DFT results

formula, symmetry, system, measured, theory, remark, result
TaW2Ga, Ama2, -, -, SevenNet-0 (machine-learned potential), -, mean atomic volume 16.1 Å3/atom
RhSnTe, P21/c, -, -, PET-OMat-S (machine-learned potential), -, bulk modulus B 91 GPa
UCo2Ge2, P4/mmm, -, -, DFT (PBEsol), doubtful, net spin moment 0.26 Bohr magnetons per atom
Co3Al2, P4/mmm, "+1.5% biaxial strain in the (001) plane, other dimensions held", -, OFR2, -, net spin moment 0.46 Bohr magnetons per atom
HfTiNi, Pnma, -, -, HSE06 hybrid DFT, -, modulus of rigidity (Hill average) 51.15 GPa; isotropic Young's modulus in the Voigt–Reuss–Hill (VRH) scheme 137.4 GPa; polycrystalline Poisson's ratio ν (Hill average) 0.344; longitudinal sound velocity v_l (polycrystalline) 4.743 km s⁻¹; transverse wave speed c_T in a polycrystalline solid 2.316 km s⁻¹; Debye temperature from elastic wave velocities 304.0 K
NaInHfF6, P312, "+3% biaxial strain in the (10-10) plane, other dimensions held", -, BLYP, -, calculated lowest direct band-gap energy E_dir 4.782 eV
Sb2NaTe4, P3m1, -, -, HSE06 hybrid DFT, -, calculated E_g 0.00 eV
SrNiPdSi, P-6m2, -, -, HSE06 hybrid DFT, doubtful: it includes the strain energy of another functional's geometry, ΔE_f -0.63 eV atom⁻¹
chalcostibite CuSbS2, -, at 1.5 GPa, "CuSbS2 (Pnma) at ambient pressure: smallest direct gap 1.6 eV (300 K, optical absorption)", AK13, -, calculated lowest direct band-gap energy E_dir 1.347 eV
InGaO3, Cmc21, "+2% biaxial strain in the (010) plane, other dimensions held", -, LAK, -, hole effective mass (harmonic mean over directions) 1.859 m_0
La2NiCdO6, R3, R3 order with 71% unlike pairs, -, PBE0, -, calculated E_g 3.63 eV
Au2AsPSe8, P-4, -, -, HSE06 hybrid DFT, doubtful: it includes the strain energy of another functional's geometry, ΔE_f 0.09 eV atom⁻¹